Crystal & Space group & Functional & Remark & ω_max(Γ) [cm-1] \\
\hline
Li1 Se4 Ti1 V1 & No. 8 & MACE-MPA-0 (machine-learned potential) & without LO-TO splitting & 295 \\
F4 Li1 V1 & No. 65 & DFT (PBEsol) & without LO-TO splitting & 556 \\